Calculated properties

Q: What does HISS give for H_i near the a-HfO2/a-SiO2 interface (4.0 Å from interface 2 in a-HfO2, bonded to 1 O for q = +1 and to 3 Hf for q = -1) (remark: one site in one model; the H stays a proton, with its electrons on the stack's own atoms; not converged with the cell's size; its depth differs with its charge; the same calculation in HSE06 missed its lab check)?
A: The effective correlation energy U (negative for negative-U behavior), charge state 0 is -2.03 eV.

Q: What does a collision-limit estimate on ωB97M(2)//PBE0-D3(BJ) give for the gas-phase reaction Si(OMe)3(OSiH3) → Si(OMe)3 + OSiH3 (remark: not checked against measurements)?
A: The upper bound on log10(k∞/s⁻¹) at 200 °C is -46.8, the upper bound on log10(k∞/s⁻¹) at 300 °C is -35.3 and the upper bound on log10(k∞/s⁻¹) at 400 °C is -27.1.

Task: estimate the ωB97X-D3(BJ) result for gaseous InMe2(CF3)⁻ (doublet, anion of: dimethyl(trifluoromethyl)indium).
Answer: center-to-ligand d_min(In–C) 2.212 Å, maximum centre-to-ligand In–C distance 2.303 Å, min ∠C-In-C 103 deg and maximum C-In-C angle 112 deg

Q: What does r2SCAN+rVV10 give for a reorganized amorphous Si3N4 surface with NH2 and NH terminations after displacement of 2.6 NH2 nm⁻² by Cl (1.16 nm² supercell) (remark: from a provisional projection; one patch of a glass that a learned potential made)?
A: The mean ICOHP for Cl-Si pairs where the added Cl binds to 1 Si is -7.26 eV and the mean Cl-Si bond order (ICOBI) for added Cl bonded to 1 Si is 0.82.

Q: What does HSE06 on r2SCAN geometries give for a Zn atom (bonded to 4 O; 2.49 Å from the defect) at an O vacancy (charge +2; the missing O was bonded to 4 Zn; nearest metals Zn at 2.4 Å, Zn at 2.5 Å, Zn at 2.5 Å, Zn at 2.6 Å and Zn at 2.8 Å) in amorphous InZnO_x (In/Zn = 1/3) (remark: such values missed their lab check; a learned potential made the glass)?
A: The ⁶⁷Zn quadrupole coupling C_Q (eQV_zz/h) is 43.6 MHz.

Q: What does GGA-PBEsol give for anatase-phase TiO2 with 1 Nd substituted for Ti and 1 H inserted interstitially in a cell of 8 formula units (space group P1, fully optimized lattice, most stable atomic arrangement found, axes referred to ideal anatase with a ≤ b) (remark: not checked against measurements; includes local shifts around the defects)?
A: The average polar displacement of Ti along a is 0.028 Å, the average polar shift of Ti in the b direction is 0.039 Å and the c component of the average Ti polar displacement is 0.051 Å.

Q: What does ωB97M-V//ωB97X-D3(BJ) give for the gas-phase dissociation ScMe⁺ → Sc + CH3⁺ (remark: not checked against measurements)?
A: The fragmentation energy at 0 K is 5.88 eV.

Q: What does r²SCAN give for the vacancy–hydrogen complex (V_O–H_i) in IGZO (space group P2/m, monoclinic) (host with row-type Ga–Zn order, defect in charge state +1 on the O site (neighbors: 2 Ga at 1.88–2.15 Å, 2 Zn at 1.97 Å)) (remark: such values missed their lab check, which had only other elements)?
A: The initial-state Ga 2p core-level binding energy shift relative to the pristine crystal for an atom 1.8 Å from the defect center is 0.80 eV, the mean initial-state Zn 2p binding energy shift of 2 atoms at 2.0 Å from the defect centre, relative to the pristine crystal is 1.12 eV, the initial-state Ga 2p core-level binding energy shift relative to the pristine crystal for an atom 2.5 Å from the defect center is 0.66 eV and the initial-state In 3d core-level binding energy shift relative to the pristine crystal for an atom 3.3 Å from the defect center is 0.25 eV.

Task: estimate the DFT-LDA result for the RP-type layered perovskite Sr2TiO4 (0% biaxially strained (001) film, I4/mmm structure, axes as in the high-symmetry RP parent cell, a ≤ b) (remark: the same calculation in r2SCAN+rVV10 missed its lab check; r2SCAN+rVV10 missed a lab check of how strain shifts anatase's soft mode).
Answer: soft-mode wavenumber along a 138 cm^-1, frequency of the b-polarised soft phonon 138 cm^-1, soft-mode wavenumber along c 224 cm^-1, Δε_soft/ε_ion along a 0.72, ratio of the soft-mode dielectric strength to the ionic permittivity along b 0.72 and relative weight of the soft mode in the phonon part of the permittivity (E ∥ c) 0.31

Q: What does PBEsol on HSE06 geometries give for the nitrogen–nitrogen complex (N_O–N_O) in sapphire (alumina) (charge +2, spin 1, about C1 symmetry, nucleus: Al with 5 O at 1.79 to 1.98 Å and 1 N at 2.25 Å, 2.25 Å from the atom with the most spin) (remark: the isotropic part lacks core polarization)?
A: The isotropic component of the aluminum-27 hyperfine interaction is 12.2 MHz and the axial part b of the aluminum-27 hyperfine interaction (A∥ = A_iso + 2b) is 2.62 MHz.

Q: What does ωB97M-V//r2SCAN+rVV10 give for OH adsorbed on Si(110), with one H on each top Si atom (coverage 0.80 per nm², intact) (remark: not checked against measurements; a bond of the surface opens)?
A: The E_ads (negative for stable adsorption) is -2.17 eV.

Q: What does r2SCAN+rVV10//rev-vdW-DF2 give for CH3CH(CH2)NC(CH2)NC(CH3)CH3 adsorbed on the Ni/Si-terminated NiSi(111) surface (remark: the same calculation in rev-vdW-DF2 missed its lab check; the surface itself rearranges)?
A: The reaction energy to form it from the gases CH4, NH3 and H2 is 6.33 eV.

Q: What does r2SCAN-D4//ωB97X-D3(BJ) give for the gas-phase dissociative ionization e⁻ + Cr(CO)4 → Cr(CO)3⁺ + CO + 2 e⁻?
A: The 0 K thermochemical limit for the reaction is 8.61 eV.

Task: estimate the ωB97M-V//ωB97X-D3(BJ) result for the gas-phase dissociative electron attachment e⁻ + PPhCl2 → PPhCl + Cl⁻ (remark: not checked against measurements).
Answer: 0 K thermochemical limit for the reaction -0.25 eV

Task: estimate the PBEsol (partly with r2SCAN force constants) + T-matrix and Boltzmann transport result for an antimony-for-tin substitution (Sb_Sn) in rutile tin dioxide (space group P4_2/mnm, tetragonal) (defects of charge +1, no scattering by free electrons or holes, mean over crystal directions) (remark: the same calculation in r2SCAN missed its lab check on dopants that give free carriers; the defect's scattering is probably a little low).
Answer: defect concentration n_d that lowers κ_L by 10% at 300 K 2.8e+20 cm⁻³

Q: What does r2SCAN+rVV10 give for wz-GaN:Mg,Si with 8.33% Mg and 8.33% Si as percentages of all cation sites (fully relaxed, one Ga40Mg4Si4N48 SQS, uniform switching through the layered hexagonal (P6_3/mmc) structure) (remark: this method missed its lab check; real films switch at far lower fields)?
A: The forward intrinsic coercive field (maximum-slope estimate from the switching path) is 42.1 MV/cm and the intrinsic coercive field from max. dE/dP along the path, backward switching is 43.0 MV/cm.

Q: What does HSE06 (partly with r2SCAN force constants) + T-matrix and Boltzmann transport give for an yttrium-for-carbon substitution (Y_C) in 3C-silicon carbide (Y relaxes away from the ideal site, net defect charge +3, phonon scattering by carriers not included) (remark: the same calculation in r2SCAN missed its lab check on dopants that give free carriers; the defect's scattering is probably a little low; may not be converged in the phonon mesh; from a small supercell, whose images affect the defect strongly)?
A: The defect concentration n_d that lowers κ_L by 10% at 300 K is 1.6e+18 cm⁻³ and the defect concentration n_d that lowers κ_L by 50% at 300 K is 2.2e+19 cm⁻³.

Q: What does PBEsol (partly with r2SCAN force constants) + T-matrix and Boltzmann transport give for Mg on Be's site in wurtzite BeO (space group P63mc) (charge -2, no free-carrier scattering, averaged over directions) (remark: the same calculation in r2SCAN missed its lab check on dopants that give free carriers; the defect's scattering is probably a little low)?
A: The defect concentration n_d that lowers κ_L by 10% at 300 K is 2.7e+18 cm⁻³ and the defect concentration n_d that lowers κ_L by 50% at 300 K is 3e+19 cm⁻³.

Q: What does PBEsol + Boltzmann transport with a constant mean free path give for Y3Pd2Si3 (space group Cmcm, orthorhombic) (relaxed using the r2SCAN functional, a the shortest axis and c the longest) (remark: not checked against measurements)?
A: The transverse orbital magnetoresistance ratio averaged over three axes for field times mean free path of 100 T nm is 1.6 %, the transverse orbital magnetoresistance ratio averaged over three axes for field times mean free path of 1000 T nm is 37 %, the longitudinal orbital MR ratio [ρ(B) − ρ(0)]/ρ(0) at Bℓ = 100 T nm, three-axis mean is 0.60 % and the longitudinal orbital MR ratio [ρ(B) − ρ(0)]/ρ(0) at Bℓ = 1000 T nm, three-axis mean is 12 %.

Q: What does r2SCAN ΔSCF give for the metal atom (of those within 4 Å) whose 1s level changes most at interstitial H (charge +1) in non-crystalline Ga2O3 (remark: not checked against measurements; a learned potential made the glass; some sites include a lasting rearrangement of the glass)?
A: The site-to-site variation (1σ) in the Ga 2p core-level shift across the 16 sites where the atom in question is Ga is 0.32 eV.

Q: What does RPBE give for the Σ3(11-1)/(-1-15)[1-10] asymmetric tilt boundary of body-centered cubic tungsten (remark: the same calculation in r2SCAN missed its lab check)?
A: The σ_GB (grain boundary energy) is 1.235 J m-2.

Q: What does r²SCAN give for GaN (space group P63mc) with 2.08% Be occupancy of the Ga sites (9.2×10²⁰ Be atoms per cm³) (host at its undoped r2SCAN lattice constants, with an ordered array of neutral impurities) (remark: not checked against measurements)?
A: The SOC-induced change in E_VBM − E_F (undoped host, rigid-band approximation, same hole concentration) is 0.002 eV.

Q: What does r²SCAN give for interstitial aluminum diffusion in titanium silicon carbide (space group P6_3/mmc, hexagonal)?
A: The Bader charge of Al in the lowest-energy configuration is 0.12 e, the magnetic moment of Al in the lowest-energy state is 0.0 Bohr magnetons, the relaxation volume in the lowest-energy state is 12.4 Å³, the shortest Al–Si interatomic distance in the most stable configuration is 2.49 Å and the shortest Al–Ti interatomic distance in the most stable configuration is 2.60 Å.

Task: estimate the r²SCAN result for an O atom (bonded to 2 In and 1 Ga; 3.45 Å from the defect) at an O vacancy holding two H (charge +2; as one H on metal and a hydroxyl; the missing O was bonded to 3 In; nearest metals In at 1.9 Å, In at 2.1 Å, In at 2.3 Å, In at 3.1 Å and Ga at 3.3 Å) in amorphous multicomponent oxide with In, Ga and Zn cations in a mole ratio of 2:1:1 (remark: not checked against measurements; a learned potential made the glass; without the cell's charged background, about 0.2 eV higher per unit of positive charge; with the core hole its sign may differ).
Answer: initial-state O 1s binding energy relative to the average for oxygen in the defect-free film -0.26 eV and initial-state O 1s core-level binding energy shift relative to the same atom in the defect-free structure 0.05 eV